Computed values

r2SCAN+D4 predicts that a neutral As vacancy (Va_As) in trigonal As (P-3m1) (vs. pure elements, 36 atoms/cell) has a formation energy of 1.9 eV. r²SCAN predicts that monoclinic SbGaS2Te (Cc) (remark: doubtful: it includes the strain energy of another functional's geometry) has a formation energy of -0.4 eV per atom. r2SCAN+rVV10 gives the (001) surface of FeNi2 (Cmcm) (8.7 Å film) a work function of 4.8 eV. mBEEF gives orthorhombic SrAg2Al2 (Cmme) a density of states within about 0.4 eV of the Fermi level of 0.478 states/eV per atom. PBEsol+DMFT predicts that tetragonal Ba3Fe2SnO9 (P4/mmm) has a largest lasting moment of a d shell in the paramagnet of 3.845 μB and a largest instantaneous moment of a d shell of 3.996 μB. HSE predicts that a (110)-oriented surface of tetragonal TaMo8 (I4/mmm) (13.3 Å thick film) (remark: doubtful: it includes the strain energy of another functional's geometry) has a surface energy of 3.3 J/m². DFT-LDA gives a (001)-oriented surface of tetragonal NbW (P4/nmm) (6.5 Å thick film) (remark: doubtful: it includes the strain energy of another functional's geometry) a surface energy of 3.3 J/m². GGA-PBEsol gives a (101)-oriented surface of tetragonal CeRuAsO (P4/nmm) (7.2 Å thick film) a spin polarisation near the Fermi level of 69.59 % and a largest spin moment on one atom of 0.462 μB. HISS gives a (101)-oriented surface of tetragonal Au2SiTe4 (I-42m) (10.4 Å thick film) (remark: doubtful: it includes the strain energy of another functional's geometry) a surface energy of 0.2 J/m². r²SCAN gives P incorporated on the N sublattice (P_N) (site 1 of 3) in hexagonal W2Mo3N5 (P-6m2) (6.67% P substitution) a lattice constant a of 2.894 Å, a lattice constant c of 14.54 Å, a mean distance from the doped site to its 6 nearest neighbours of 2.385 Å and a change in volume per atom of 3.485 %. HSE gives W substituting for Ta in L12 TaCo3 (Pm-3m) (1 in 8) a substitution energy of 1.3 eV. r²SCAN predicts that a (101)-oriented surface of tetragonal CeCoGeH (P4/nmm) (10.4 Å thick film) has an ionization potential of 4.1 eV.